First-principles data

Task: estimate the DD-PBE0 on HSE06 geometries result for a Cl substitutional on C adjacent to a vacancy on the Si sublattice in 4H-SiC (space group P6<sub>3</sub>mc) (4H polytype, charge 0, spin 1/2, on the hexagonal site of C and the quasi-cubic site of Si, about C1 symmetry).
Answer: sum of C atomic spin populations 0.94 electrons, sum of Cl atomic spin populations 0.01 electrons and sum of Si atomic spin populations 0.05 electrons